With DFT (PBEsol), we obtain for monoclinic (P21/c) ZrO2 (clamped to the polar phase's (111) plane at +1% biaxial strain, in its own lowest orientation) (remark: not checked against measurements) a mean static permittivity (at fixed strain) of 22.1, a static permittivity normal to the film (at fixed strain, with its long axis at about 55° to the film's normal, its twofold axis at about 55° to the film's normal and the normal within its obtuse angle) of 23.1, a mean optical permittivity of 5.51, a lowest principal static permittivity (at fixed strain) of 19.0, a middle principal static permittivity (at fixed strain) of 22.9 and a highest principal static permittivity (at fixed strain) of 24.3.
With r2SCAN+rVV10, we obtain for polar orthorhombic ZrO2 (space group 29) with cation-site Ba at 3.12% and compensating O vacancies on 1.56% of the O sublattice ((111) film, -2% biaxial strain, one Zr31BaO63 SQS) (remark: not checked against measurements) a mean static permittivity (at fixed strain) of 24.2, a static permittivity normal to the film (at fixed strain) of 25.6, a mean optical permittivity of 5.04, a static permittivity along the long axis a (at fixed strain) of 20.8, a static permittivity along b (at fixed strain) of 24.3 and a static permittivity along the polar axis c (at fixed strain) of 27.5.
With r2SCAN+rVV10 with PBEsol's Born charges and ε∞, we obtain for RP-phase Sr2TiO4 co-doped with 1 La at the Sr site and 1 Sc at the Ti site per 4 f.u. (lowest arrangement found, stress-free, space group P1, the ideal Ruddlesden-Popper cell's axes a ≤ b, single domain at 0 K and fixed strain) (remark: this method missed its lab check; the cell is polar, so this may be a frozen ferroelectric's response) a mean static permittivity of 51.5, a static permittivity along a of 65.1, a static permittivity along b of 68.4 and a static permittivity along c of 20.9.
With DFT (r2SCAN), we obtain for m-phase ZrO2 (P21/c) with a cerium content of 6.25% of all cations (+1% biaxial strain relative to the polar phase's (001) plane, lowest-energy orientation for this phase, one Zr30Ce2O64 SQS cell) (remark: not checked against measurements) a mean static permittivity (at fixed strain) of 21.9, a static permittivity normal to the film (at fixed strain, with its long axis along the film's normal and its twofold axis in the film's plane) of 18.2, a mean optical permittivity of 5.00, a lowest principal static permittivity (at fixed strain) of 17.9, a middle principal static permittivity (at fixed strain) of 23.7 and a highest principal static permittivity (at fixed strain) of 24.1.
With r2SCAN+rVV10 with PBEsol's Born charges and ε∞, we obtain for anatase TiO2 with 1 Pb for Ti and 2 F for O in 8 formula units (lowest arrangement found, stress-free, space group P-42m, the ideal anatase cell's axes a ≤ b, single domain at 0 K and fixed strain) (remark: this method missed its lab check) a mean static permittivity of 40.8, a static permittivity along a of 48.4, a static permittivity along b of 48.4 and a static permittivity along c of 25.8.
Calculations on scandium-doped tetragonal Hf0.5Zr0.5O2 (space group P42/nmc) with Sc on 6.25% of its cation sites and compensating vacancies on 1.56% of its O sites (-2% biaxial strain relative to the polar phase's (001) plane, lowest-energy orientation for this phase, one Hf15Zr15Sc2O63 SQS cell) with DFT (PBEsol) (remark: the same calculation in r2SCAN+rVV10 missed its lab check) yield a mean static permittivity (at fixed strain) of 43.4, a static permittivity normal to the film (at fixed strain, with its fourfold axis in the film's plane) of 59.3, a lowest principal static permittivity (at fixed strain) of 20.2, a middle principal static permittivity (at fixed strain) of 48.8 and a highest principal static permittivity (at fixed strain) of 61.4.
Calculations on m-phase Hf0.75Zr0.25O2 with P21/c symmetry (relaxed lattice parameters and positions (zero stress), one Hf24Zr8O64 SQS, no configurational averaging) with DFT (r2SCAN) yield a mean static permittivity (at fixed strain) of 18.2, a lowest principal static permittivity (at fixed strain) of 15.0, a middle principal static permittivity (at fixed strain) of 18.9 and a highest principal static permittivity (at fixed strain) of 20.8.
Calculations on Sr-site-substituted SrTiO3 in the perovskite structure (1 Ba per 4 f.u.) ((111) film at 0% biaxial strain, space group Pm, pseudocubic axes a ≤ b ≤ c, single domain at 0 K and fixed strain) with DFT (PBEsol) (remark: the same calculation in r2SCAN+rVV10 missed its lab check; for one orientation of the dopants; the cell is polar, so this may be a frozen ferroelectric's response; omits the quantum motion that keeps real SrTiO3 non-polar) yield a mean static permittivity of 175, a static permittivity normal to the film of 205, a static permittivity along a of 228, a static permittivity along b of 148 and a static permittivity along c of 148.
With DFT (r2SCAN), we obtain for polar orthorhombic Hf0.5Zr0.5O2 (space group 29) with cation-site Ca at 9.38% and compensating O vacancies on 4.69% of the O sublattice (relaxed lattice parameters and positions (zero stress), one Zr15Hf14Ca3O61 SQS, no configurational averaging) (remark: the polar phase is strongly distorted; a more distorted form of the stress-free polar phase is lower; linear only in small fields) a mean static permittivity (at fixed strain) of 28.8, a static permittivity along the long axis a (at fixed strain) of 21.2, a static permittivity along b (at fixed strain) of 25.2 and a static permittivity along the polar axis c (at fixed strain) of 39.8.
Calculations on the P21/c monoclinic phase of HfO2 with Mg dopants at 6.25% of cation sites and charge-neutralizing O vacancies at 3.12% of sites (0% biaxial strain relative to the polar phase's (111) plane, lowest-energy orientation for this phase, one Hf30Mg2O62 SQS cell) with r2SCAN+rVV10 (remark: not checked against measurements; the monoclinic phase is strongly distorted) yield a mean static permittivity (at fixed strain) of 24.8, a static permittivity normal to the film (at fixed strain, with its long axis at about 55° to the film's normal, its twofold axis at about 55° to the film's normal and the normal within its acute angle) of 21.3, a mean optical permittivity of 4.45, a lowest principal static permittivity (at fixed strain) of 15.7, a middle principal static permittivity (at fixed strain) of 22.0 and a highest principal static permittivity (at fixed strain) of 36.6.
Calculations on t-Hf0.5Zr0.5O2 (space group P42/nmc) with uncompensated vacancies on 1.56% of the O sublattice (relaxed lattice parameters and positions (zero stress), one Hf16Zr16O63 SQS, no configurational averaging) with hybrid DFT (HSE06) (remark: the same calculation in r2SCAN+rVV10 missed its lab check; functionals disagree widely) yield a mean static permittivity (at fixed strain) of 62.9, a lowest principal static permittivity (at fixed strain) of 18.0, a middle principal static permittivity (at fixed strain) of 85.2 and a highest principal static permittivity (at fixed strain) of 85.6.
With r2SCAN+rVV10, we obtain for m-phase Hf0.5Zr0.5O2 with P21/c symmetry (+2% biaxial strain relative to the polar phase's (101) plane, lowest-energy orientation for this phase, one Hf16Zr16O64 SQS cell) (remark: not checked against measurements) a mean static permittivity (at fixed strain) of 18.9, a static permittivity normal to the film (at fixed strain, with its long axis at about 45° to the film's normal, its twofold axis in the film's plane and the normal within its obtuse angle) of 21.0, a mean optical permittivity of 4.88, a lowest principal static permittivity (at fixed strain) of 16.8, a middle principal static permittivity (at fixed strain) of 18.6 and a highest principal static permittivity (at fixed strain) of 21.5.
Calculations on the P21/c monoclinic phase of ZrO2 with Er dopants at 6.25% of cation sites and charge-neutralizing O vacancies at 1.56% of sites (+2% biaxial strain relative to the polar phase's (111) plane, lowest-energy orientation for this phase, one Zr30Er2O63 SQS cell) with r2SCAN+rVV10 (remark: not checked against measurements) yield a mean static permittivity (at fixed strain) of 20.7, a static permittivity normal to the film (at fixed strain, with its long axis at about 55° to the film's normal, its twofold axis at about 55° to the film's normal and the normal within its obtuse angle) of 21.3, a mean optical permittivity of 4.94, a lowest principal static permittivity (at fixed strain) of 18.0, a middle principal static permittivity (at fixed strain) of 21.8 and a highest principal static permittivity (at fixed strain) of 22.3.
Calculations on the P21/c monoclinic phase of HfO2 with In dopants on 3.12% of cation sites and Nb co-dopants on 3.12% (relaxed lattice parameters and positions (zero stress), one Hf30InNbO64 SQS, no configurational averaging) with DFT (PBEsol) yield a mean static permittivity (at fixed strain) of 18.7, a lowest principal static permittivity (at fixed strain) of 15.3, a middle principal static permittivity (at fixed strain) of 19.4 and a highest principal static permittivity (at fixed strain) of 21.5.
Calculations on tetragonal (P42/nmc) HfO2 doped with 12.5 at.% Ce (cation basis) (-2% biaxial strain relative to the polar phase's (111) plane, lowest-energy orientation for this phase, one Hf28Ce4O64 SQS cell) with r2SCAN+rVV10 (remark: this method missed its lab check; the tetragonal cell is distorted, and is tetragonal only on average) yield a mean static permittivity (at fixed strain) of 26.5, a static permittivity normal to the film (at fixed strain, with its fourfold axis at about 55° to the film's normal) of 23.6, a lowest principal static permittivity (at fixed strain) of 18.0, a middle principal static permittivity (at fixed strain) of 27.0 and a highest principal static permittivity (at fixed strain) of 34.4.
Calculations on monoclinic (P21/c) HfO2 with Ca on 6.25% of the cation sites and compensating vacancies on 3.12% of the O sites (clamped to the polar phase's (111) plane at +2% biaxial strain, in its own lowest orientation, one quasi-random Hf30Ca2O62 cell) with r2SCAN+rVV10 (remark: not checked against measurements) yield a mean static permittivity (at fixed strain) of 17.8, a static permittivity normal to the film (at fixed strain, with its long axis at about 55° to the film's normal, its twofold axis at about 55° to the film's normal and the normal within its obtuse angle) of 18.2, a mean optical permittivity of 4.58, a lowest principal static permittivity (at fixed strain) of 15.3, a middle principal static permittivity (at fixed strain) of 18.4 and a highest principal static permittivity (at fixed strain) of 19.7.
Calculations on monoclinic (P21/c) Hf0.5Zr0.5O2 where Gd occupies 6.25% of the cation sites and F occupies 3.12% of the anion sites (relaxed lattice parameters and positions (zero stress), one Hf15Zr15Gd2O62F2 SQS, no configurational averaging) with DFT (r2SCAN) yield a mean static permittivity (at fixed strain) of 18.7, a lowest principal static permittivity (at fixed strain) of 15.7, a middle principal static permittivity (at fixed strain) of 19.3 and a highest principal static permittivity (at fixed strain) of 21.0.
With DFT (LDA), we obtain for germanium-doped tetragonal ZrO2 (P42/nmc) at 6.25% cation substitution, dopants stacked in consecutive adjacent cation planes normal to the polar structure's c axis (variable-cell relaxation to zero stress, Zr30Ge2O64 supercell) (remark: the same calculation in r2SCAN+rVV10 missed its lab check) a mean static permittivity (at fixed strain) of 33.0, a lowest principal static permittivity (at fixed strain) of 23.6, a middle principal static permittivity (at fixed strain) of 35.0 and a highest principal static permittivity (at fixed strain) of 40.5.
Calculations on calcium-doped tetragonal Hf0.5Zr0.5O2 (space group P42/nmc) with Ca on 3.12% of its cation sites and compensating vacancies on 1.56% of its O sites (0% biaxial strain relative to the polar phase's (001) plane, lowest-energy orientation for this phase, one Zr16Hf15CaO63 SQS cell) with r2SCAN+rVV10 (remark: this method missed its lab check; functionals disagree widely) yield a mean static permittivity (at fixed strain) of 63.1, a static permittivity normal to the film (at fixed strain, with its fourfold axis in the film's plane) of 83.5, a lowest principal static permittivity (at fixed strain) of 19.0, a middle principal static permittivity (at fixed strain) of 83.4 and a highest principal static permittivity (at fixed strain) of 87.0.
Calculations on polar orthorhombic (Pca21) ZrO2 with Y on 6.25% of the cation sites and compensating vacancies on 1.56% of the O sites ((111) film at +2% biaxial strain, one quasi-random Zr30Y2O63 cell) with DFT (LDA) (remark: not checked against measurements) yield a mean static permittivity (at fixed strain) of 28.4, a static permittivity normal to the film (at fixed strain) of 27.8, a mean optical permittivity of 5.39, a static permittivity along the long axis a (at fixed strain) of 22.5, a static permittivity along b (at fixed strain) of 29.5 and a static permittivity along the polar axis c (at fixed strain) of 33.0.
Calculations on polar orthorhombic (Pca21) Hf0.5Zr0.5O2 with Sn on 6.25% of the cation sites and uncompensated vacancies on 1.56% of the O sites (stress-free, one quasi-random Hf15Zr15Sn2O63 cell) with DFT (LDA) (remark: not checked against measurements) yield a mean static permittivity (at fixed strain) of 23.3, a mean optical permittivity of 5.44, a static permittivity along the long axis a (at fixed strain) of 20.5, a static permittivity along b (at fixed strain) of 24.8 and a static permittivity along the polar axis c (at fixed strain) of 24.4.
Calculations on the P21/c monoclinic phase of ZrO2 with Ba dopants at 6.25% of cation sites and charge-neutralizing O vacancies at 3.12% of sites (+2% biaxial strain relative to the polar phase's (111) plane, lowest-energy orientation for this phase, one Zr30Ba2O62 SQS cell) with DFT (LDA) (remark: not checked against measurements) yield a mean static permittivity (at fixed strain) of 20.9, a static permittivity normal to the film (at fixed strain, with its long axis at about 55° to the film's normal, its twofold axis at about 55° to the film's normal and the normal within its obtuse angle) of 21.8, a mean optical permittivity of 5.39, a lowest principal static permittivity (at fixed strain) of 17.9, a middle principal static permittivity (at fixed strain) of 22.0 and a highest principal static permittivity (at fixed strain) of 22.7.
With DFT (LDA), we obtain for the P21/c monoclinic phase of HfO2 with Sc dopants at 12.5% of cation sites and charge-neutralizing O vacancies at 3.12% of sites (+2% biaxial strain relative to the polar phase's (001) plane, lowest-energy orientation for this phase, one Hf28Sc4O62 SQS cell) (remark: not checked against measurements) a mean static permittivity (at fixed strain) of 16.9, a static permittivity normal to the film (at fixed strain, with its long axis in the film's plane and its twofold axis in the film's plane) of 18.6, a mean optical permittivity of 4.89, a lowest principal static permittivity (at fixed strain) of 14.6, a middle principal static permittivity (at fixed strain) of 17.4 and a highest principal static permittivity (at fixed strain) of 18.7.
Calculations on TiO2:Bi,F (rutile, 1 Bi_Ti + 1 F_O in 8 f.u.) (lowest-energy config. found, zero-stress cell, s.g. Cm, ideal-rutile axes a ≤ b, monodomain, const. strain, 0 K) with DFT (LDA) (remark: the same calculation in r2SCAN+rVV10 missed its lab check; undoped rutile TiO2 comes out much too soft) yield a mean static permittivity of 52.3, a static permittivity along a of 45.7, a static permittivity along b of 45.7 and a static permittivity along c of 65.4.
With DFT (PBEsol), we obtain for polar orthorhombic HfO2 (space group 29) with cation-site La at 6.25% and compensating O vacancies on 1.56% of the O sublattice ((001) film, -2% biaxial strain, one Hf30La2O63 SQS) (remark: not checked against measurements) a mean static permittivity (at fixed strain) of 22.0, a static permittivity normal to the film (at fixed strain) of 23.7, a mean optical permittivity of 5.14, a static permittivity along the long axis a (at fixed strain) of 19.5, a static permittivity along b (at fixed strain) of 22.8 and a static permittivity along the polar axis c (at fixed strain) of 23.7.
Calculations on TiO2:Ga (rutile, 4 Ga_Ti + 2 V_O in 8 f.u.) (stress-free P1 phase, most stable arrangement tested, ideal rutile frame with a ≤ b, single-domain state at fixed strain and 0 K) with DFT (PBEsol) (remark: the same calculation in r2SCAN+rVV10 missed its lab check; the rutile cell is probably only metastable; undoped rutile TiO2 comes out much too soft) yield a mean static permittivity of 29.1, a static permittivity along a of 32.1, a static permittivity along b of 31.6 and a static permittivity along c of 23.5.
With DFT (LDA), we obtain for 12.5 cat% La-doped t-ZrO2 (P42/nmc) with charge-compensating vacancies on 3.12% of the oxygen sites and dopants filling, one after another, neighboring cation layers normal to the polar-phase b axis (variable-cell relaxation to zero stress, Zr28La4O62 supercell) (remark: the same calculation in r2SCAN+rVV10 missed its lab check; the tetragonal cell is distorted, and is tetragonal only on average) a mean static permittivity (at fixed strain) of 28.9, a lowest principal static permittivity (at fixed strain) of 24.1, a middle principal static permittivity (at fixed strain) of 28.3 and a highest principal static permittivity (at fixed strain) of 34.4.
With DFT (PBEsol), we obtain for rutile-structured TiO2 with Ti-site co-substitution of 1 La and 1 P per 8-f.u. supercell (stress-free P1 phase, most stable arrangement tested, ideal rutile frame with a ≤ b, single-domain state at fixed strain and 0 K) (remark: the same calculation in r2SCAN+rVV10 missed its lab check; the rutile cell is partly reconstructed; undoped rutile TiO2 comes out much too soft) a mean static permittivity of 24.9, a static permittivity along a of 23.1, a static permittivity along b of 24.2 and a static permittivity along c of 27.3.
Calculations on tetragonal (P42/nmc) Hf0.5Zr0.5O2 doped with 6.25 at.% Ti (cation basis) (+1% biaxial strain relative to the polar phase's (001) plane, lowest-energy orientation for this phase, one Hf15Zr15Ti2O64 SQS cell) with r2SCAN+rVV10 (remark: this method missed its lab check; the tetragonal cell is distorted, and is tetragonal only on average) yield a mean static permittivity (at fixed strain) of 33.0, a static permittivity normal to the film (at fixed strain, with its fourfold axis in the film's plane) of 43.9, a lowest principal static permittivity (at fixed strain) of 18.3, a middle principal static permittivity (at fixed strain) of 36.4 and a highest principal static permittivity (at fixed strain) of 44.3.
With DFT (r2SCAN), we obtain for m-phase Hf0.5Zr0.5O2 (P21/c) with a silicon content of 6.25% of all cations (-1% biaxial strain relative to the polar phase's (111) plane, lowest-energy orientation for this phase, one Hf15Zr15Si2O64 SQS cell) (remark: not checked against measurements; the monoclinic phase is strongly distorted) a mean static permittivity (at fixed strain) of 23.8, a static permittivity normal to the film (at fixed strain, with its long axis at about 55° to the film's normal, its twofold axis at about 55° to the film's normal and the normal within its acute angle) of 21.0, a mean optical permittivity of 4.61, a lowest principal static permittivity (at fixed strain) of 16.4, a middle principal static permittivity (at fixed strain) of 23.4 and a highest principal static permittivity (at fixed strain) of 31.7.
With DFT (r2SCAN), we obtain for polar orthorhombic (Pca21) Hf0.5Zr0.5O2 with Sr on 3.12% of the cation sites and compensating vacancies on 1.56% of the O sites ((001) film at +1% biaxial strain, one quasi-random Zr16Hf15SrO63 cell) (remark: not checked against measurements) a mean static permittivity (at fixed strain) of 25.2, a static permittivity normal to the film (at fixed strain) of 26.6, a mean optical permittivity of 4.81, a static permittivity along the long axis a (at fixed strain) of 21.5, a static permittivity along b (at fixed strain) of 27.4 and a static permittivity along the polar axis c (at fixed strain) of 26.6.
Calculations on the P21/c monoclinic phase of Hf0.5Zr0.5O2 with Y dopants at 12.5% of cation sites and charge-neutralizing O vacancies at 3.12% of sites (-2% biaxial strain relative to the polar phase's (001) plane, lowest-energy orientation for this phase, one Hf14Zr14Y4O62 SQS cell) with DFT (LDA) (remark: not checked against measurements) yield a mean static permittivity (at fixed strain) of 17.3, a static permittivity normal to the film (at fixed strain, with its long axis along the film's normal and its twofold axis in the film's plane) of 15.4, a mean optical permittivity of 5.01, a lowest principal static permittivity (at fixed strain) of 15.3, a middle principal static permittivity (at fixed strain) of 17.8 and a highest principal static permittivity (at fixed strain) of 18.9.